Simulation summary

BeVSi2O6 [No. 15] was studied in HSE06, where its largest unsigned sphere-projected magnetic moment among vanadium sites equals 2.26 μB. Li4FeRuO6 [No. 5] was studied in HSE06, where its largest unsigned sphere-projected magnetic moment among iron sites equals 4.00 μB and its largest unsigned sphere-projected magnetic moment among ruthenium sites equals 1.68 μB. Within HSE06, Fe4O3F5 [No. 44] is found to have a largest unsigned sphere-projected magnetic moment among iron sites of 3.97 μB and a largest unsigned sphere-projected magnetic moment among oxygen sites of 0.20 μB. SrAg2MnCl6 [No. 148] was studied in HSE06, where its largest unsigned sphere-projected magnetic moment among manganese sites equals 4.51 μB. Au2Cl13 [No. 2] was studied in HSE06, where its largest unsigned sphere-projected magnetic moment among chlorine sites equals 0.14 μB. TiVCl6 [No. 162] was studied in HSE06, where its largest unsigned sphere-projected magnetic moment among vanadium sites equals 2.24 μB. Within HSE06, Cu6ZnO8 [No. 225] is found to have a largest unsigned sphere-projected magnetic moment among copper sites of 0.69 μB. Within HSE06, Ba3Fe(BO3)3 [No. 148] is found to have a largest unsigned sphere-projected magnetic moment among iron sites of 4.14 μB. spodiosite-type Ca2CrO4Cl was studied in HSE06, where its largest unsigned sphere-projected magnetic moment among chromium sites equals 0.77 μB. Within HSE06, Ba8Fe8O21 [No. 1] is found to have a largest unsigned sphere-projected magnetic moment among iron sites of 3.94 μB and a largest unsigned sphere-projected magnetic moment among oxygen sites of 0.25 μB. Zn3Mn2Ta6O20 [P1] was studied in HSE06, where its largest unsigned sphere-projected magnetic moment among manganese sites equals 4.19 μB. SrHgF5 [C2/c] was studied in HSE06, where its largest unsigned sphere-projected magnetic moment among mercury sites equals 0.36 μB and its largest unsigned sphere-projected magnetic moment among fluorine sites equals 0.17 μB. Within HSE06, NiRu3Sb8 [No. 10] is found to have a largest unsigned sphere-projected magnetic moment among ruthenium sites of 0.35 μB. Cs3CaCr2Br9 [P-3m1] was studied in HSE06, where its largest unsigned sphere-projected magnetic moment among chromium sites equals 3.62 μB. Within HSE06, NiTa8Se8 [Pnma] is found to have a largest unsigned sphere-projected magnetic moment among nickel sites of 0.32 μB and a largest unsigned sphere-projected magnetic moment among tantalum sites of 0.13 μB. Within HSE06, Mg7NiSi4O16 [No. 2] is found to have a largest unsigned sphere-projected magnetic moment among nickel sites of 1.71 μB. Within HSE06, K2AgYbCl6 [R-3m] is found to have a largest unsigned sphere-projected magnetic moment among ytterbium sites of 0.98 μB. Within HSE06, Li2FePuO6 [No. 146] is found to have a largest unsigned sphere-projected magnetic moment among iron sites of 3.98 μB and a largest unsigned sphere-projected magnetic moment among plutonium sites of 1.57 μB. Sr2CoHfO6 [P4/mmm] was studied in HSE06, where its largest unsigned sphere-projected magnetic moment among cobalt sites equals 2.59 μB and its largest unsigned sphere-projected magnetic moment among oxygen sites equals 0.11 μB. Within HSE06, BaFeBr4 [I4122] is found to have a largest unsigned sphere-projected magnetic moment among iron sites of 3.55 μB. C15H16ClCuN3O2 [No. 2] was studied in HSE06, where its largest unsigned sphere-projected magnetic moment among copper sites equals 0.71 μB. Within HSE06, Cr3SBr7 [No. 156] is found to have a largest unsigned sphere-projected magnetic moment among chromium sites of 2.87 μB and a largest unsigned sphere-projected magnetic moment among sulfur sites of 0.19 μB. Within HSE06, Ca3V5O12 [No. 15] is found to have a largest unsigned sphere-projected magnetic moment among vanadium sites of 1.55 μB. Within HSE06, Li2MgIrO4 [No. 10] is found to have a largest unsigned sphere-projected magnetic moment among iridium sites of 0.51 μB. Cs2Cu3VF12 [No. 12] was studied in HSE06, where its largest unsigned sphere-projected magnetic moment among copper sites equals 0.82 μB and its largest unsigned sphere-projected magnetic moment among vanadium sites equals 0.79 μB. K3LiCr2Cl9 [No. 164] was studied in HSE06, where its largest unsigned sphere-projected magnetic moment among chromium sites equals 3.12 μB. Fe7(AsO4)6 [No. 2] was studied in HSE06, where its largest unsigned sphere-projected magnetic moment among iron sites equals 4.00 μB and its largest unsigned sphere-projected magnetic moment among oxygen sites equals 0.12 μB. Within HSE06, La2MgAlO6 [No. 148] is found to have a largest unsigned sphere-projected magnetic moment among oxygen sites of 0.17 μB. Cs2MgVCl6 [No. 164] was studied in HSE06, where its largest unsigned sphere-projected magnetic moment among vanadium sites equals 2.48 μB. Within HSE06, 1T-Li2NiO2 is found to have a largest unsigned sphere-projected magnetic moment among nickel sites of 1.71 μB and a largest unsigned sphere-projected magnetic moment among oxygen sites of 0.13 μB. Ca2TaMoO6 [No. 12] was studied in HSE06, where its largest unsigned sphere-projected magnetic moment among molybdenum sites equals 1.65 μB. Within HSE06, MgIn2VO6 [No. 1] is found to have a largest unsigned sphere-projected magnetic moment among vanadium sites of 0.77 μB.